| Compound | System | Theory | Magnetization integrated over the atomic spheres of the NH₂ at 8 fs [μ_B] | Magnetization integrated over the atomic spheres of the NH₂ at 16.95 fs [μ_B] | Magnetization integrated over the atomic spheres of the NH₂ at 30.45 fs [μ_B] | Magnetization integrated over the atomic spheres of the NH₂ at 48.45 fs [μ_B] | Magnetization integrated over the atomic spheres of the NH₂ at 70.95 fs [μ_B] |
|---|---|---|---|---|---|---|---|
| initially clean TiN(100) surface with H added to a coverage of 5.6 × 10¹⁴ cm⁻² | recoil ejection of NH2 from the surface, kick along the outward normal to the group NH2 as a whole, which has 2 N-Ti bonds to the surface and whose N lies 0.71 Å below the highest atom, 0.71 nm² cell at 0 K, one trajectory after a recoil of 4.055 eV | r2SCAN molecular dynamics | 0.00 | 0.00 | 0.00 | 0.44 | 0.52 |